| Crystal | Symmetry | Case | Theory | Remark | Result |
|---|---|---|---|---|---|
| HfSSe | P3m1 | +1% biaxial strain in the (0001) plane, other dimensions held | PBE+D3(BJ) | - | average nearest-neighbour interatomic distance 2.587 angstrom; shortest Hf–neighbor distance in the first coordination shell 2.542 angstrom; first-shell Hf bond distance (max.) 2.677 angstrom |
| AgCuPdSn | Pmm2 | on the lattice of AgCuNiSn | GGA-PBEsol | - | average nearest-neighbour interatomic distance 2.658 angstrom; average Pd-site bond length (12 nearest neighbors) 2.763 angstrom |
| GeSiO4 | Cmmm | +2% uniaxial strain along [100], other dimensions held | GGA-PBEsol | - | average nearest-neighbour interatomic distance 1.824 angstrom; shortest Si–neighbor distance in the first coordination shell 1.797 angstrom; first-shell Si bond distance (max.) 1.841 angstrom |
| NdAlGe | I4₁md | (001) in-plane biaxial strain of +2.4%, no out-of-plane cell relaxation | DFT-LDA | - | average nearest-neighbour interatomic distance 2.700 angstrom; shortest Nd–neighbor distance in the first coordination shell 3.234 angstrom; first-shell Nd bond distance (max.) 3.253 angstrom |
| ordered Ga₂Se₀.₅S₂.₅ | - | ultrathin sheet | GGA-PBE | doubtful | average nearest-neighbour interatomic distance 2.275 angstrom; height difference Δz between the highest and lowest atoms 7.545 angstrom; cell length b 15.53 angstrom; average distance from the Ga site to the atoms in its nearest-neighbour shell 2.697 angstrom |
| fluorite-type SnO₂ | - | - | r2SCAN meta-GGA | doubtful | average nearest-neighbour interatomic distance 2.199 angstrom; cell parameter a 5.077 angstrom; average Sn-site bond length (8 nearest neighbors) 2.199 angstrom |
| Ba₂TaSnO₆ | P4/mmm | (001) in-plane biaxial strain of +4.5%, no out-of-plane cell relaxation | GGA-PBEsol | - | average nearest-neighbour interatomic distance 2.228 angstrom |
| orthorhombic Cu₂GeSe₃ | - | (001) in-plane biaxial strain of -1.5%, no out-of-plane cell relaxation | r2SCAN meta-GGA | - | average nearest-neighbour interatomic distance 2.364 angstrom; shortest Ge–neighbor distance in the first coordination shell 2.356 angstrom; first-shell Ge bond distance (max.) 2.482 angstrom |
| In3Sb | Pmm2 | -3.6% biaxial strain in the (100) plane, other dimensions held | DFT-LDA | - | average nearest-neighbour interatomic distance 3.102 angstrom; shortest In–neighbor distance in the first coordination shell 3.098 angstrom; first-shell In bond distance (max.) 3.367 angstrom |
| Fe₃Co | Cmmm | ε = +3% along [010], all other strain components zero | GGA-PBE | - | average nearest-neighbour interatomic distance 2.455 angstrom; shortest Fe–neighbor distance in the first coordination shell 2.448 angstrom; first-shell Fe bond distance (max.) 2.514 angstrom |
| MoSSe | - | ultrathin sheet, uniaxial ΔL/L_0 = -1.5% along the in-plane direction orthogonal to a shortest lattice vector | GGA-PBEsol | - | average nearest-neighbour interatomic distance 2.424 angstrom; height difference Δz between the highest and lowest atoms 3.238 angstrom; shortest Mo–neighbor distance in the first coordination shell 2.385 angstrom; first-shell Mo bond distance (max.) 2.512 angstrom; lateral strain ε_lat (in-plane) 0.350 % |
| CoTi | P-3m1 | lattice parameters set to CoAl values | GGA-PBEsol | - | average nearest-neighbour interatomic distance 2.497 angstrom; average Ti-site bond length (12 nearest neighbors) 2.698 angstrom |
| In₃AsSb₂ | P3m1 | lattice parameters set to Ga₃AsSb₂ values | GGA-PBEsol | - | average nearest-neighbour interatomic distance 2.571 angstrom; average In-site bond length (4 nearest neighbors) 2.587 angstrom |
| Y5Si3C | P63/mcm | +3.6% uniaxial strain along [1-100], other dimensions held | GGA-PBE | - | average nearest-neighbour interatomic distance 2.785 angstrom; shortest Si–neighbor distance in the first coordination shell 3.004 angstrom; first-shell Si bond distance (max.) 3.238 angstrom |
| ordered PbSi₁.₅Ge₂.₅ | R3m | lattice parameters set to Sn₂Si₃Ge₅ values | GGA-PBE | - | average nearest-neighbour interatomic distance 2.476 angstrom; average Pb-site bond length (4 nearest neighbors) 2.655 angstrom |
| GaS | P6₃mc | lattice parameters set to GaSe values | PBE+D3(BJ) | - | average nearest-neighbour interatomic distance 2.409 angstrom; average S-site bond length (3 nearest neighbors) 2.409 angstrom |
| ReSSe | - | sheet | GGA-PBEsol | - | average nearest-neighbour interatomic distance 2.431 angstrom; height difference Δz between the highest and lowest atoms 3.442 angstrom; cell parameter a 3.066 angstrom; average Re-site bond length (6 nearest neighbors) 2.472 angstrom |
| CoNi₃Si₄ | Pmc2₁ | (001) in-plane biaxial strain of +2.4%, no out-of-plane cell relaxation | GGA-PBE | - | average nearest-neighbour interatomic distance 2.309 angstrom; shortest Si–neighbor distance in the first coordination shell 2.284 angstrom; first-shell Si bond distance (max.) 2.692 angstrom |
| Si₃GeSn₂ | I-4m2 | +6.75% [001]/[110] shear strain | GGA-PBEsol | - | average nearest-neighbour interatomic distance 2.492 angstrom; shortest Ge–neighbor distance in the first coordination shell 2.433 angstrom; first-shell Ge bond distance (max.) 2.483 angstrom |
| Hf₂PtZn | P4mm | lattice parameters set to Ti₂PtZn values | GGA-PBE | - | average nearest-neighbour interatomic distance 2.679 angstrom; average Hf-site bond length (14 nearest neighbors) 2.959 angstrom |
| Pt7FeNi8 | Fmmm | on the lattice of Mn7FeNi8 | GGA-PBE | - | average nearest-neighbour interatomic distance 2.469 angstrom; average Pt-site bond length (14 nearest neighbors) 2.698 angstrom |
| ordered Mg₀.₅Zn₀.₅F₂ | Cmmm | +3% [010]/[001] shear strain | GGA-PBE | - | average nearest-neighbour interatomic distance 2.022 angstrom; shortest F–neighbor distance in the first coordination shell 2.011 angstrom; first-shell F bond distance (max.) 2.093 angstrom |
| NaCu7O4 | C2/m | +4.5% shear strain between [010] and [001] | GGA-PBE | - | average nearest-neighbour interatomic distance 1.886 angstrom; shortest Cu–neighbor distance in the first coordination shell 1.832 angstrom; first-shell Cu bond distance (max.) 1.886 angstrom |
| ZrS₂ | - | ultrathin sheet | GGA-PBEsol | - | average nearest-neighbour interatomic distance 2.568 angstrom; height difference Δz between the highest and lowest atoms 3.134 angstrom; cell parameter a 3.524 angstrom; average S-site bond length (3 nearest neighbors) 2.568 angstrom |